Within DFT-PBE, a neutral O vacancy (2-fold site) in CuTaO3 (Cmcm) (30-atom cell, from the pure elements) is found to have an E<sub>form</sub> of 5.27 eV. The neutral Fe vacancy in FePt<sub>2</sub>Ni (P4/mmm, #123) (32-atom supercell, referenced to the pure elements) was studied in DFT-PBEsol, where its E<sub>form</sub> equals 1.37 eV. The neutral vacancy in trigonal tellurium (27-atom supercell, referenced to the pure elements) was studied in DFT (LDA) (remark: doubtful: it includes the strain energy of another functional's geometry), where its E<sub>form</sub> equals 0.81 eV. When Te (P3121) is measured, the vacancy formation energy is 0.8 eV (single crystal, approximate, from quenched-in acceptor concentration attributed to vacancies, quenching). Within PET-OMat-S (machine-learned potential), the neutral Si vacancy (site 6 of 6) in GeC<sub>3</sub>Si<sub>6</sub> (Cm, #8) (30-atom supercell, referenced to the pure elements) is found to have an E<sub>form</sub> of 1.42 eV. Within DFT-PBE, neutral B in an interstitial position in tantalum mononitride (P-6m2, #187) (-2.4% biaxial (0001) strain, 36-atom supercell, N-rich conditions) (remark: doubtful: it includes the strain energy of another functional's geometry) is found to have an E<sub>form</sub> of 6.61 eV. A neutral Ge antisite on the Si site (site 2 of 3) in ordered Si<sub>2.5</sub>Ge<sub>1.5</sub>C (C2, #5) (30-atom supercell, referenced to the pure elements) was studied in PW91 (remark: doubtful: it includes the strain energy of another functional's geometry), where its E<sub>form</sub> equals 0.06 eV. Within PW91, a neutral Zn self-interstitial in MgZn<sub>2</sub>O<sub>3</sub> (P3m1, #156) (36-atom supercell, referenced to the pure elements) (remark: doubtful: it includes the strain energy of another functional's geometry) is found to have an E<sub>form</sub> of 3.81 eV. Within PBE+D3(BJ), the neutral S vacancy in SnPtSSe<sub>3</sub> (P3m1, #156) (24-atom supercell, referenced to the pure elements) is found to have an E<sub>form</sub> of 1.70 eV. Within PET-MAD-S 1.6 (machine-learned potential), a neutral S vacancy (site 1 of 2) in 4H-ZnS (P63mc) (32-atom cell, Zn-rich) is found to have an E<sub>form</sub> of 2.07 eV. Within AM05, the neutral Li vacancy in ordered Na<sub>0.5</sub>Li<sub>0.5</sub>YSe<sub>2</sub> (C2/m, #12) (32-atom supercell, referenced to the pure elements) (remark: doubtful: it includes the strain energy of another functional's geometry) is found to have an E<sub>form</sub> of 3.07 eV. Within PET-OMat-S (machine-learned potential), a neutral Bi vacancy in ScBiAl2O6 (R3) (40-atom cell, from the pure elements) is found to have an E<sub>form</sub> of 4.88 eV. The neutral Si vacancy in thortveitite-type indium pyrosilicate (33-atom supercell, referenced to the pure elements) was studied in DFT-PBEsol, where its E<sub>form</sub> equals 15.54 eV. Within PW91, a neutral Cu antisite on the Te site in CuBiOTe (P4/nmm, #129) (32-atom supercell, referenced to the pure elements) (remark: doubtful: it includes the strain energy of another functional's geometry) is found to have an E<sub>form</sub> of 1.96 eV. The neutral C vacancy in Ti<sub>2</sub>CN (R-3m, #166) (28-atom supercell, referenced to the pure elements) was studied in DFT (LDA), where its E<sub>form</sub> equals 0.82 eV. Within TPSS, neutral Li in an interstitial position in ordered Hf<sub>0.75</sub>Zr<sub>0.25</sub>O<sub>2</sub> (P2/m, #10) (24-atom supercell, referenced to the pure elements) (remark: doubtful: it includes the strain energy of another functional's geometry) is found to have an E<sub>form</sub> of 0.20 eV. Within PET-OMat-S (machine-learned potential), a neutral As antisite on the Ga site (site 1 of 4) in Ga<sub>4</sub>Al<sub>2</sub>As<sub>5</sub>N (Pm, #6) (24-atom supercell, referenced to the pure elements) is found to have an E<sub>form</sub> of 1.55 eV. Within DFT-PBEsol, the neutral Si vacancy (site 8 of 9) in Si<sub>3</sub>C (P3m1, #156) (36-atom supercell, C-rich conditions) is found to have an E<sub>form</sub> of -0.79 eV. The neutral Al vacancy in yttrium dialuminide (Fd-3m, #227) (48-atom supercell, Y-rich conditions) was studied in DFT-r2SCAN, where its E<sub>form</sub> equals 1.40 eV. The neutral Ge vacancy (site 4 of 4) in GeSi<sub>2</sub> (Pm, #6) (24-atom supercell, Si-rich conditions) was studied in DFT-PBE, where its E<sub>form</sub> equals 3.01 eV. A neutral Ge antisite on the Mo site in MoGeSi (Pnma, #62) (24-atom supercell, referenced to the pure elements) was studied in SevenNet-0 (machine-learned potential) (remark: doubtful: it relaxed to a cell whose proportions differ from the given one's by over 8%), where its E<sub>form</sub> equals 2.06 eV. A neutral In interstitial in In2Ga3As5 (R3m) (30-atom cell, from the pure elements) was studied in DFT-PBE, where its E<sub>form</sub> equals 2.25 eV. The neutral Se vacancy (6-fold site) in Sb<sub>2</sub>SeTe<sub>2</sub> (P1, #1) (30-atom supercell, referenced to the pure elements) was studied in MACE-MPA-0+D3(BJ) (machine-learned potential), where its E<sub>form</sub> equals 1.74 eV. Within SCAN, a neutral Al-on-Sc antisite in LuInScAlO6 (R3) (40-atom cell, from the pure elements) (remark: doubtful: it includes the strain energy of another functional's geometry) is found to have an E<sub>form</sub> of 2.12 eV. Within DFT-PBE, a neutral Mg interstitial in Mg3MnTe4 (P-4m2) (32-atom cell, from the pure elements) is found to have an E<sub>form</sub> of 0.69 eV.